DFT results

cubic AlAg₃ (space group Pm3̄m, cubic) by r²SCAN -> volume 16.6 Å³/atom
tetragonal Pt₂MoW (space group P4/mmm, tetragonal) by AM05 -> density of states within about 0.2 eV of the Fermi level 0.823 states/eV per atom, mean Fermi velocity 3.182 10⁵ m/s
Hf4In2CO (space group P-3m1) by r²SCAN -> density 11.76 g/cm³, mean distance to the nearest neighbour 2.471 Å, lattice constant a 3.262 Å, lattice constant c 14.89 Å, mean distance from the Hf site to its 3 nearest neighbours 2.273 Å
monoclinic Cd₆Te₅Se (space group Cm, monoclinic), +1.5% biaxial strain in the (010) plane by SCAN -> calculated band gap 0.64 eV
tetragonal AgYLaNa (space group P4mm, tetragonal) by PET-OMat-S (machine-learned potential) -> shear modulus (Hill average) 11.95 GPa, Young's modulus (Hill average) 29.90 GPa, elastic constant C11 42.66 GPa, elastic constant C12 6.13 GPa, elastic constant C13 15.75 GPa, elastic constant C33 22.81 GPa
triclinic Mo₂W (space group P1̄, triclinic), -1.5% biaxial strain in the (010) plane by LDA -> density of states within about 0.2 eV of the Fermi level 0.584 states/eV per atom
tetragonal IrBa₂O₄ (space group I4/mmm, tetragonal) by r²SCAN -> density of states within about 0.2 eV of the Fermi level 0.504 states/eV per atom
tetragonal Al₂InPAs₂ (space group I4̄m2, tetragonal) by LDA -> elastic constant C33 105.2 GPa, elastic constant C44 48.68 GPa, Poisson's ratio (Hill average) 0.285, Vickers hardness (empirical estimate) 5.676 GPa, longitudinal speed of sound in a polycrystal 5.459 km/s, transverse speed of sound in a polycrystal 2.991 km/s
rhombohedral GaIn₄P₃As₂ (space group R3m, rhombohedral) by r²SCAN -> formation energy -0.37 eV/atom
Ta5V (space group P2/m) by HISS -> calculated band gap 0.00 eV
chalcopyrite copper gallium sulfide by PBE0 -> calculated band gap 2.84 eV [measured: band gap = 2.43 eV]
monoclinic Ga₄Ca₃Sr₃As₈ (space group C2, monoclinic) by PET-MAD-S 1.6 (machine-learned potential) -> transverse speed of sound in a polycrystal 2.445 km/s, elastic Debye temperature 274.2 K
orthorhombic NiLa₂Si₃ (space group Pmm2, orthorhombic) by r²SCAN+rVV10 -> formation energy -0.84 eV/atom
LaZnAl3 (space group I-4m2) by PBEsol -> volume 20.1 Å³/atom
Mg3Mn3Se4Te2 (space group P3m1), +3% biaxial strain in the (0001) plane by r²SCAN (remark: not the ground state) -> lowest optical phonon at the zone centre (negative if imaginary) 25.65 cm⁻¹
tetragonal Zn₃Cd₂Te₅ (space group I4̄m2, tetragonal), +3.6% shear strain between [100] and [001] by HSE06 -> lowest optical phonon at the zone centre (negative if imaginary) 33.86 cm⁻¹